{"formula": "tin(IV) selenide (SnSe2)", "sg": "#227", "xc": "r²SCAN+rVV10", "compression modulus [GPa]": 40}